Task: estimate the optPBE-vdW result for Cu3Sc2InO6 (C2/m).
Answer: Hill shear modulus 39.80 GPa, VRH Young's modulus 108.2 GPa, CuInO2–CuScO2 mixing energy (R-3m endmembers as reference) 20.17 meV atom⁻¹, Hill-averaged Poisson ratio 0.359, polycrystalline longitudinal sound velocity 6.014 km s⁻¹ and S-wave velocity of the polycrystalline material 2.820 km s⁻¹

Q: What does LDA give for a thin (110)-oriented layer of MgHfZrAg (around 9 Å in thickness)?
A: The DOS near EF (about ±0.2 eV) is 0.922 states/eV per atom.

Task: estimate the r²SCAN result for the PtAu (10-10) surface (P63/mmc, No. 194) (slab thickness = 7.3 Å) (remark: doubtful).
Answer: DOS near EF (about ±0.4 eV) 0.798 states/eV per atom

Task: estimate the PET-OMAD-S (machine-learned potential) result for Ti2TaMo3 (P4mm, No. 99).
Answer: lowest zone-centre optic mode frequency (negative when imaginary) 65.80 cm^-1

Q: What does mBJ give for orthorhombic BeSiN2 (Pna21, No. 33)?
A: The computed maximum gap around the Fermi energy is 6.787 eV and the computed energy gap between occupied and unoccupied states is 6.787 eV.

Q: What does HSE06 give for iridium on the germanium site in ZrGeO4 (C2/c, No. 15) (1 in every 4 substituted)?
A: The lattice constant a is 7.129 Å, the unit-cell edge length b is 10.48 Å, the c-axis length is 5.006 Å, the mean dopant-site bond length (CN = 4) is 1.957 Å and the relative change in volume per atom is 1.529 %.

Q: What does HISS give for the GaAl3P2As2 (11-20) surface (P3m1, No. 156) (slab thickness = 3.9 Å)?
A: The computed min. direct gap is 3.201 eV.

Task: estimate the r²SCAN result for a neutral strontium monovacancy in SrMoF6 (Fm-3m, No. 225) (32 atoms/cell).
Answer: average outward breathing displacement of the defect's nearest neighbours 0.122 Å and max. displacement of host atoms 0.122 Å